Q: What does DFT (r2SCAN) give for Al$_{3}$As$_{2}$Sb (#119) (remark: doubtful)?
A: The effective mass of electrons is 0.34 m_e.

Task: estimate the DFT-PBEsol result for a sheet of Sb2S3 (+1.5% biaxial strain in its plane).
Answer: effective mass of electrons 0.21 m_e

Task: estimate the DFT-PBE result for Cd$_{3}$Hg$_{3}$Be$_{5}$ZnS$_{12}$ (#157) ((0001) biaxial strain, ε = -4.5%).
Answer: effective mass of electrons 0.13 m_e

Task: estimate the DFT (r2SCAN) result for ordered Sn$_{0.125}$Si$_{0.875}$C (#156).
Answer: effective mass of electrons 0.39 m_e

Task: estimate the DFT (LDA) result for Sc4GaN5 (R-3m) (remark: doubtful: the gap is so narrow that the bands may be inverted).
Answer: effective mass of electrons 0.28 m_e

Task: estimate the DFT (r2SCAN) result for ScLu$_{2}$AlO$_{6}$ (#146).
Answer: effective mass of electrons 0.83 m_e

Task: estimate the DFT-PBE result for Sn$_{3}$TeSe$_{3}$S$_{2}$ (#146).
Answer: effective mass of electrons 0.29 m_e

Task: estimate the rev-vdW-DF2 result for Bi$_{2}$Sb$_{2}$S$_{3}$Te$_{3}$ (#160) (remark: doubtful: the k-points may have missed a band edge, or a crossing of bands).
Answer: effective mass of electrons 0.65 m_e

Task: estimate the PBE+D3 result for TeGeO$_{4}$ (#65).
Answer: effective mass of electrons 0.86 m_e

Task: estimate the LDA+SOC result for HfSnS$_{4}$ (#164) (at 2 gigapascals).
Answer: effective mass of electrons 0.41 m_e

Task: estimate the DFT-PBEsol result for KY$_{2}$CuS$_{4}$ (#63) ((001) biaxial strain, ε = +0.5%).
Answer: effective mass of electrons 0.73 m_e

Q: What does DFT (LDA) give for TlGaO$_{2}$ (#99)?
A: The effective mass of electrons is 0.25 m_e.